| Crystal | Space group | Method | Result |
|---|---|---|---|
| O$_6$SeTe | Pnn2, no. 34 | r2SCAN | mean distance from Se to its 6 nearest neighbours 1.809 Å |
| BiLaLi$_2$S$_2$Se$_2$ | P2/m, no. 10 | r2SCAN | mean distance from Se to its 6 nearest neighbours 2.883 Å; mean distance from S to its 6 nearest neighbours 2.881 Å |
| BaCaSe$_4$Sr$_2$ | P2/m, no. 10 | r2SCAN | mean distance from Se to its 6 nearest neighbours 3.150 Å |
| In$_6$SSe$_3$ | Pm, no. 6 | r2SCAN | mean distance from Se to its 6 nearest neighbours 2.972 Å; mean distance from S to its 6 nearest neighbours 2.905 Å |
| La$_3$NOSe$_2$ | C2/m, no. 12 | r2SCAN | mean distance from Se to its 6 nearest neighbours 3.205 Å |
| GeLi$_2$S$_2$Se$_2$Th | P2/m, no. 10 | HSE06 | mean distance from Se to its 6 nearest neighbours 2.816 Å; mean distance from S to its 6 nearest neighbours 2.816 Å |